## InGaZnO4 quenched into the amorphous state at 270 K ps⁻¹, O atom (bonded to 2 In and 1 Ga; 2.53 Å from the defect) at an O vacancy holding two H (charge +2; as one H on metal and a hydroxyl; the missing O was bonded to 2 In, 1 Ga and 1 Zn; nearest metals Ga at 1.7 Å, Zn at 2.2 Å, In at 2.3 Å, In at 2.3 Å and In at 3.7 Å)
r2SCAN results
remark: such values missed their lab check; a learned potential made the glass
¹⁷O QCC (C_Q): 6.63 MHz
asymmetry parameter η of the electric field gradient tensor: 0.14